With GGA-PBE, we obtain for HfSi₄Ti₃ [P2₁/m] (30% unlike-species pairs, P21/m ordering) an electronic density of states near the Fermi level (within about 0.4 eV) of 0.401 states/eV per atom.
With LDA, we obtain for WRe2SnTe8 [Pm] (at 4 GPa) an electronic density of states near the Fermi level (within about 0.4 eV) of 0.556 states/eV per atom.
With rev-vdW-DF2, we obtain for NbWMo2S8 [Pmm2] an electronic density of states near the Fermi level (within about 0.4 eV) of 0.300 states/eV per atom, a G_H of 39.65 GPa, a Hill-averaged Young's modulus of 98.59 GPa and a Poisson's ratio (Voigt–Reuss–Hill average) of 0.243.
Calculations on Ag₅Ni₄Sn₃ [P3m1] (at the lattice parameters of Ni₄Cu₅Sn₃) with GGA-PBEsol yield an electronic density of states near the Fermi level (within about 0.4 eV) of 0.412 states/eV per atom.
Calculations on CrO₉Re₂ [P4/mmm] with WC yield an electronic density of states near the Fermi level (within about 0.4 eV) of 0.235 states/eV per atom.
With r2SCAN+D3(BJ)-ATM, we obtain for C₇Ta₅W₂ [R-3m] an electronic density of states near the Fermi level (within about 0.4 eV) of 0.343 states/eV per atom.
With LDA, we obtain for N₂TaZr [P-6] (remark: doubtful) an electronic density of states near the Fermi level (within about 0.4 eV) of 0.411 states/eV per atom.
Calculations on Hf₃N₇Zr₄ [Immm] (at the lattice parameters of Hf₃Ti₄N₇) with vdW-DF2 yield an electronic density of states near the Fermi level (within about 0.4 eV) of 0.278 states/eV per atom.
With r²SCAN, we obtain for NbSSe [P-6m2] (5% unlike-species pairs, P-6m2 ordering) (remark: doubtful) an electronic density of states near the Fermi level (within about 0.4 eV) of 0.676 states/eV per atom.
With WC, we obtain for titanium aluminum carbide 312 MAX phase (ε = +3% along [0001], all other strain components zero) an electronic density of states near the Fermi level (within about 0.4 eV) of 0.346 states/eV per atom, a strain energy per atom of 10.37 meV/atom and a uniaxial stress σ (positive in tension) of 8.514 GPa.
With LAK, we obtain for Si₄TaTi [P2₁/m] an electronic density of states near the Fermi level (within about 0.4 eV) of 0.370 states/eV per atom.
Calculations on Zr2W3Ti3Si8 [Pmm2] with optB88-vdW yield an electronic density of states near the Fermi level (within about 0.4 eV) of 0.570 states/eV per atom.
With GGA-PBEsol, we obtain for N₆Nb₃TaV₂ [P3m1] (under biaxial strain of -0.75% in the (0001) plane) an electronic density of states near the Fermi level (within about 0.4 eV) of 0.163 states/eV per atom.
With WC, we obtain for MoO₅Re [Cc] an electronic density of states near the Fermi level (within about 0.4 eV) of 0.363 states/eV per atom.
Calculations on TaNbCN [P-6] (+2% uniaxial strain along [0001]) with r²SCAN yield an electronic density of states near the Fermi level (within about 0.4 eV) of 0.319 states/eV per atom.
With r²SCAN, we obtain for CsOs2O6 [Fd-3m] (+3% biaxial strain in the (001) plane) an electronic density of states near the Fermi level (within about 0.4 eV) of 0.636 states/eV per atom, a strain energy per atom of 20.22 meV/atom and a mean biaxial stress (tension positive) of 7.270 GPa.